La4Ir2Ag (space group #166) was studied in r2SCAN+rVV10, where its La 5d orbital occupancy per atom equals 2.1, its lanthanum 5d band centre (filled states only, Fermi level at zero) equals -2.30 eV, its La 4f orbital occupancy per atom equals 0.2, its lanthanum 4f band centre (filled states only, Fermi level at zero) equals -2.33 eV, its Ir 5d orbital occupancy per atom equals 8.0 and its iridium 5d band centre (filled states only, Fermi level at zero) equals -2.76 eV. Within r2SCAN, LaIr2Ga2 (space group #139) is found to have a volume per atom of 19 Å³ per atom. Ce2MnScS6 (space group R3) was studied in HSE06, where its theoretical lowest direct bandgap equals 1.38 eV. CaPd5B2 (space group #71) was studied in r2SCAN, where its volume per atom equals 14 Å³ per atom. Within r2SCAN, CaRuZn (space group Imma) is found to have an absolute value of eQV_zz/h at the ruthenium nucleus of 89.4 MHz, a max. NQR freq. (Ru) of 26.4 MHz, an EFG V_zz (Zn) of -9.05 ×10²¹ V/m², a Zn quadrupolar asymmetry parameter η_Q of 0.57, an absolute value of eQV_zz/h at the zinc nucleus of 26.7 MHz and a max. NQR freq. (Zn) of 7.58 MHz. Within r2SCAN, Y12Fe6Ge (space group #204) is found to have an avg. Bader charge (Y) of 1.17 e, an avg. Bader charge (Fe) of -1.81 e and an avg. Bader charge (Ge) of -2.36 e. Zn2SiAs3 (space group #44) was studied in r2SCAN, where its free-carrier plasma energy without interband screening equals 3.35 eV, its minimum Drude plasma frequency over polarization directions equals 0.95 eV, its lowest plasmon frequency equals 16.47 eV, its solar energy absorption of an opaque layer equals 60 %, its daylight transmittance of a 10 nm film equals 65 % and its spectral extent of optical hyperbolicity equals 1.50 eV. MgCu5Al2 (space group #123) was studied in r2SCAN, where its CIE L* equals 74, its color coordinate a* equals -5, its CIELAB yellow-blue coordinate b* equals -10 and its C* value in CIELAB color space equals 11.